{"compound": "the reaction SiH3CH3* → CH3* + SiH3* on Si-terminated C54-TiSi2(111) precovered with 5.9 I per nm²", "system": "1.36 nm² cell", "method": "rev-vdW-DF2", "remark": "not checked against measurements; the surface itself rearranges; the layer has a lower arrangement that the search missed", "reaction energy E_rxn, non-interacting separate adsorbates [eV]": 0.11}
{"compound": "the reaction CHCHCHC* → CHCHCC* + H* on Al/Cu-terminated η2-CuAl(001) (axes b < c < a)", "method": "optB88-vdW//rev-vdW-DF2", "remark": "not checked against measurements", "reaction energy E_rxn, non-interacting separate adsorbates [eV]": 0.54}
{"compound": "the reaction Al(N(CH3)2)2Cl* → Al(N(CH3)2)2* + Cl* on Al-terminated Ni2Al3(10-11)", "method": "r²SCAN+rVV10//rev-vdW-DF2", "remark": "this method puts whole depositions too far uphill", "reaction energy E_rxn, non-interacting separate adsorbates [eV]": 0.33}
{"compound": "the reaction Zn(C2H5)(acac)* → Zn(C2H5)* + acac* on Co(0001)", "system": "acac: acetylacetonate", "method": "rev-vdW-DF2", "remark": "this method puts whole depositions too far uphill; a bond is so stretched that an adsorbate may be little more than its pieces", "reaction energy E_rxn, non-interacting separate adsorbates [eV]": -0.45}